According to r2SCAN+rVV10, a surface O atom (bonded to H and Hf, and to In of the adsorbate; level with the adsorbate-free surface's top heavy atom) beside the adsorbed product of the step O-H* + InMe3 → O-InMe2* + CH4 on hydroxylated (-111) facet of m-HfO2 bearing 2.3 terminal and 2.3 bridging OH groups plus 2.3 adsorbed H2O per nm² (surface coverage 0.76 nm⁻²) (remark: the product may have lower forms) has a d(O–H) of 0.97 Å, a d(O–Hf) of 2.16 Å and a distance from surface O to the bonded In atom of the adsorbate of 2.14 Å. At the HSE06 ΔSCF on r2SCAN geometries level, a hydroxyl's O at interstitial H (charge +1) in amorphous In-Ga oxide (In:Ga = 2:1) (remark: a learned potential made the glass; some sites include a lasting rearrangement of the glass) shows an intersite spread in the chemical shift of the O 1s photoelectron binding energy (1σ, 33 sites) of 0.33 eV. According to DD-PBE0 on HSE06 geometries, a nearest-neighbor C_Ge–V_Ge pair in Ge (at the measured lattice, charge -3, spin 1/2, about Cs symmetry, nucleus: Ge with 4 Ge at 2.45 Å, 6.43 Å from the atom with the most spin, mean of 3 alike) (remark: the isotropic part lacks core polarization) has an a_iso(⁷³Ge) of -1.27 MHz and a ⁷³Ge axial hyperfine parameter b (defined by A∥ = a + 2b) of -0.69 MHz. At the DFT (PBEsol) level, the band of the Si-N stretch of NH2 bonded to Hf and Si (one mode per cell) at the reacting site before the step N-Hf(NH2)(NEtMe)2* + NH3 → N-Hf(NH2)2(NEtMe)* + HNEtMe (earlier: Hf(NEtMe)4 binds at N-H and loses NEtMe as HNEtMe, then NH3 replaces the grafted group's NEtMe with NH2, releasing HNEtMe) on β-Si3N4(0001) (NH2: 6.0 nm⁻², NH: 6.0 nm⁻²) (slab model with a cell area of 1.5 nm²) (remark: not checked against measurements; rough, from few k-points) shows an IR intensity per cell summed over both in-plane directions of 4.5 km/mol. According to harmonic transition-state theory on RPBE//rev-vdW-DF2, the dissociation of adsorbed SiH3CH3 into adsorbed SiH2CH3 and adsorbed H on the Si-terminated (111) surface of CoSi2 precovered with 3.4 ethylcyclopentadienyl (EtCp) per nm² (periodic surface cell of 1.49 square nanometres) (remark: the layer has a lower arrangement that the search missed; the barrier may be too high, as the path starts above the reactants' lowest state) has a log10 of the unblocked reaction probability per gas-surface encounter at 300 °C (no blocking by the layer) of -23.1. At the LAK on r2SCAN geometries level, a Ga atom (bonded to 4 O; 3.82 Å from the defect) at an O vacancy holding one H (charge -1; as H on metal; the missing O was bonded to 1 Ga and 2 Zn; nearest metals Zn at 1.5 Å, Zn at 2.1 Å, Ga at 2.7 Å, Ga at 2.9 Å and Ga at 3.4 Å) in amorphous Ga-Zn oxide (Ga:Zn = 1:1) (remark: such values missed their lab check; a learned potential made the glass; metals trap two of the electrons) shows a nuclear quadrupole coupling constant C_Q of ⁷¹Ga of 14.4 MHz. At the DD-PBE0 on r2SCAN+rVV10 geometries level, perovskite KTaO3 with 2 Ta replaced by Nb in a supercell of 8 formula units (Cm (No. 8), one SQS, σij = 0) (remark: not checked against measurements) shows a theoretical bandgap energy of 3.59 eV. According to r2SCAN meta-GGA, an O atom (neighbours Ga at 1.85 Å (which has 4 O), Zn at 2.11 Å (5 O), In at 2.13 Å (6 O), In at 2.24 Å (6 O)) in amorphous indium gallium zinc oxide with an atomic ratio of In:Ga:Zn = 2:3:1 (sample 3, generated by quenching, no defect introduced) (remark: not checked against measurements; a learned potential made the glass) has an O 1s XPS binding energy shift (initial-state approximation) referenced to the mean of all O sites in the defect-free film of -0.15 eV. At the r2SCAN+rVV10//rev-vdW-DF2 level, H abstraction from cod, Cu(hfac)(cod)* → Cu(cyclo[CCH2CH2CHCHCH2CH2CH])(hfac)* + H*, on CH3-covered (3.8 nm⁻²) θ-CuAl2(001) terminated by Al (1.83 nm² cell, cod: 1,5-cyclooctadiene, hfac: hexafluoroacetylacetonate) (remark: the same calculation in rev-vdW-DF2 missed its lab check on clean surfaces' barriers; the surface itself rearranges; the search may have missed a lower arrangement of the layer; the barrier may be too low, as DFT didn't follow the whole path; the clean surface was searched harder than the layer; the clean surface's value is doubtful; it binds differently on the clean surface) shows a ΔETS relative to the clean surface (gas-phase reference for both) of -0.58 eV. According to r2SCAN meta-GGA, B on Al's site next to Ca on Al's site in wurtzite AlN in P63mc (charge +1, C1 symmetry, local vibrational mode: the 2nd highest of 2) (remark: may lie within the host's longitudinal optical band) has a fractional contribution of the defect's boron atom to the kinetic energy of the mode of 0.54, a kinetic energy distribution (KED) fraction for the more strongly contributing of 2 N atoms located 1.54 Å from the defect B of 0.10, a kinetic energy distribution (KED) fraction for the more weakly contributing of 2 N atoms located 1.54 Å from the defect B of 0.10, a modal KE fraction (N neighbour, 1.45 Å from defect B) of 0.05 and an angle between the c axis and the displacement of the defect B atom of 90 deg. At the rev-vdW-DF2 level, substitutional F at the S site in a freestanding 2H-MoS2 monolayer under a tensile biaxial strain of 2% (remark: such values missed their lab check) shows an ε(0/+) − Ev of 0.68 eV, an Ec − ε(0/+) of 0.63 eV and a vacuum-aligned ε(+1/0) of -5.38 eV. According to r2SCAN meta-GGA, an In atom (with a share of the trapped electrons; neighbours O at 2.19, 2.23, 2.28, 2.35 and 2.39 Å; nearest metal Zn at 2.67 Å; 1.93 Å from the defect) at an O vacancy holding one H (charge -1; as H on metal; the missing O was bonded to 2 In and 2 Zn; nearest metals Zn at 1.9 Å, In at 1.9 Å, Zn at 2.1 Å, In at 2.4 Å and Zn at 2.7 Å) in a-In-Zn-O (cation ratio In:Zn = 1:3) (remark: not checked against measurements; a learned potential made the glass; it may ionize in a larger cell; metals trap two of the electrons, and in HSE06 such forms are almost never as stable as charge +1; without the cell's charged background, about 0.2 eV higher per unit of positive charge; with the core hole its sign may differ) has an In 1s XPS binding energy shift (initial-state approximation) referenced to the mean of all In sites in the defect-free film of 0.22 eV and an initial-state indium 1s core-electron binding energy minus that of the same atom without the defect of 0.28 eV. According to r2SCAN with half a core hole, an O atom (neighbours Ga at 1.87 Å (which has 4 O), Zn at 2.01 Å (4 O), Zn at 2.06 Å (4 O), Zn at 2.12 Å (5 O)) in amorphous Ga-Zn oxide (Ga:Zn = 1:2) (defect-free, quenched sample 4, 1 eV broadening, energy scale calibrated to ZnO's measured peak) (remark: such values missed their lab check; a learned potential made the glass) has an onset energy of the oxygen K-edge NEXAFS spectrum at the 0.25 Mb level of 532.16 eV, an absorption-weighted mean photon energy ⟨E⟩ at the O K edge from 528 to 548 eV of 538.93 eV, an energy position of peak 1 of 3 in the O K-edge X-ray absorption near-edge structure of 534.5 eV, an energy of the 2nd of 3 peaks in the O K-edge XANES of 539.3 eV and a position of the 3rd of 3 oxygen K-edge X-ray absorption peaks of 541.9 eV. According to PBEsol on rescaled r2SCAN geometries, a self-supporting film (orientation (10-10), thickness 1.9 nm) of trigonal Al3 Pd2 in P-3m1 (16-layer slab, Al-terminated on both sides) (remark: not checked against measurements) has a formation energy per atom relative to the bulk compound at 0 K (chemical potential of excess atoms taken from aluminum metal) of 0.155 eV per atom and a 0 K surface excess energy per nominal area with a metallic Al reservoir for off-stoichiometric atoms of 1.49 J m-2. At the ωB97M-V/C-PCM//B3LYP-D4 level, the reaction of the SiO2 model cluster Si(OSiH3)3-OSiH3 with HF2⁻ and NH4⁺ in water that breaks the Si–O bond (3 additional explicit water molecules, 1 M preassociated etchant, associative pathway) (remark: this method missed its lab check; the change with temperature is unreliable) shows a log10 of the reaction rate per bond in 1/s from the Eyring equation at 80 °C with the preassociated etchant complex at 1 M of 0.7. According to RPBE//rev-vdW-DF2, the reaction Ru(CH2CHCHCH2)(PhEt)* → Ru(CH2CHCHCH)(PhEt)* + H* on Ru(0001) precovered with 5.0 O per nm² (1.59 nm² cell, PhEt: ethylbenzene) (remark: a pose with a barely broken bond is lower; an adsorbed state may be short-lived; the reactant is unbound in this method, so this means little) has an energy barrier for the surface reaction from the adsorbed initial state of 0.56 eV. At the HSE06 hybrid DFT level, a Ge dangling bond (backed by three O) with Al in place of the Ge near the interface of GeO2 on Ge(001) (a-GeO2 side of interface 2, d = 3.6 Å) (remark: one site in one model) shows a net spin magnetic moment in charge state 0 of 0.00 μB, a d_min of the Al atom (bond to O, q = 0) of 1.694 Å and an IAO charge of the Al atom, charge state 0 of 1.38 e. According to HSE06 on r2SCAN geometries, an In atom (with a share of the trapped electrons; neighbours O at 2.16, 2.23, 2.27, 2.28 and 2.36 Å; nearest metal In at 3.05 Å; 1.74 Å from the defect) at an O vacancy with one H 2.0 Å away (charge -1; as H on metal; the missing O was bonded to 3 In; the metals nearest to the vacant site are In at 1.7 Å, In at 1.7 Å, In at 2.2 Å, Ga at 3.6 Å and Ga at 3.6 Å) in amorphous indium gallium zinc oxide with an atomic ratio of In:Ga:Zn = 3:1:2 (remark: such values missed their lab check, which had only other elements; a learned potential made the glass; metals trap two of the electrons, and in HSE06 such forms are almost never as stable as charge +1) has a nuclear quadrupole interaction constant C_Q(¹¹⁵In) of -161 MHz and a ηQ of 0.60. According to DFT (PBEsol), the solute Mo on the (111) surface of Rh in Fm-3m (unreconstructed, with the B step (close-packed, with a triangular microfacet), on the vicinal (332) surface with terraces 12.3 Å wide, one Mo per 8.0 Å of step, with Mo attached to the step as an adatom) has a z − z(unrelaxed step edge) of -0.23 Å, a lateral offset from the unrelaxed step edge toward the lower terrace of 2.14 Å and a d_min(Mo-Rh) of 2.44 Å. According to LAK on r2SCAN geometries, an O atom (bonded to 2 In, 1 Ga and 1 Zn; to 2 In and 1 Ga without the defect; 3.23 Å from the defect) at an O vacancy (charge +2; the missing O was bonded to 2 In and 1 Ga; nearest metals In at 2.0 Å, Ga at 2.1 Å, Ga at 2.5 Å, In at 2.7 Å and Ga at 3.3 Å) in amorphous InGaZnO4 (cooled at 3 K/ps) (remark: such values missed their lab check; a learned potential made the glass) has an oxygen-17 quadrupolar coupling C_Q of -2.40 MHz. At the r2SCAN+rVV10 level, the ligand transfer F* + Al(C2H5)3 → C2H5* + AlF(C2H5)2, which hands C2H5 to a top Li atom (originally bonded to 5 F) on (100) surface of LiF (in-plane supercell area: 1.18 nm2) shows a zero-point vibrational energy correction to the adsorption energy before reaction of 0.01 eV and a ZPE correction to the reaction energy (separated reactants → separated products) of -0.02 eV. At the DFT (PBEsol) level, the band of the rock of CH3 bonded to three Mo (mixed with the Mo-C stretch of CH3 bonded to three Mo; the lower in wavenumber of 2 such; one mode per cell) at the reacting site after the step InMe3 → InMe2* + Me* on uncovered (110) face of molybdenum (slab model with a cell area of 1.1 nm²) (remark: such values missed their lab check in r2SCAN+rVV10; the product may have lower forms) shows a harmonic vibrational frequency of 444 cm^-1. At the rev-vdW-DF2 level, the splitting of surface-bound SiH3Br into surface-bound SiH3 and one bromine adatom on the silicon/titanium-terminated (131) face of C54 TiSi2 (a-axis shortest, c-axis longest) (remark: the saddle has no imaginary mode on a rigid slab; it probably has a faster way to split; the saddle is mainly another motion than the bond's breaking) shows a TS Si···Br distance (bond cleavage) of 3.15 Å, a q_Bader(ads) at the TS of -0.96 e and a ZPE difference between transition state and initial state of -0.05 eV. At the r2SCAN ΔSCF level, Al on Y's site next to Hf on Y's site in cubic Y2O3 in Ia-3 (charge +1, on the Y site with 6 O at 2.25 to 2.33 Å and the Y site with 6 O at 2.28 Å, atom: Hf with 6 O at 2.02 to 2.19 Å, part of the defect) (remark: such values missed their lab check, which had only other elements; the frozen core may make Hf's shifts 10 to 20% too large) shows a Hf 4f binding energy minus that of hafnium substituting for yttrium in charge state +1 of -0.48 eV, a Hf 4f BE shift due to initial-state effects, relative to the Hf-on-Y defect at q = +1 of -0.51 eV and a final-state screening term in ΔEB(Hf 4f) relative to Hf_Y(q = +1) of 0.03 eV.